Calculated properties

Within rSCAN, orthorhombic Co₄Zr₃Ge₄ (No. 71) is found to have a DOS near EF (about ±0.4 eV) of 0.685 states/eV per atom.

Within r²SCAN+rVV10+SOC, YZnPb (P63/mmc) (-2.25% biaxial strain in the (11-20) plane, other dimensions held) is found to have a DOS near EF (about ±0.4 eV) of 0.166 states/eV per atom, an E(ε) − E(0) of 12.49 meV per atom and an average in-plane stress (tensile positive) of -3.988 GPa.

Within PBEsol+U, cubic AlY₃ (No. 221) is found to have a DOS near EF (about ±0.4 eV) of 1.082 states/eV per atom.

tetragonal Cu₂ScO₄ (No. 88) was studied in v2-sregTM, where its DOS near EF (about ±0.4 eV) equals 0.286 states/eV per atom, its spin polarization ratio near the Fermi energy equals 72.75 % and its largest single-site spin moment (m_max) equals 0.306 μ_B.

tetragonal Al₁₂Pt₃Co (No. 123) (-2.25% biaxial strain in the (001) plane, other dimensions held) was studied in HSE, where its DOS near EF (about ±0.4 eV) equals 0.294 states/eV per atom.

Within r²SCAN, tetragonal Rh₂FeGe (No. 139) (spins parallel) is found to have a DOS near EF (about ±0.4 eV) of 0.445 states/eV per atom, a spin polarization ratio near the Fermi energy of -38.93 % and a largest single-site spin moment (m_max) of 3.303 μ_B.

tetragonal PdPtRhCr (No. 99) was studied in LDA, where its DOS near EF (about ±0.4 eV) equals 1.082 states/eV per atom and its largest single-site spin moment (m_max) equals 1.641 μ_B.

TaCoSe2 (P21/c) (at 6 GPa) was studied in rev-vdW-DF2, where its DOS near EF (about ±0.4 eV) equals 0.684 states/eV per atom.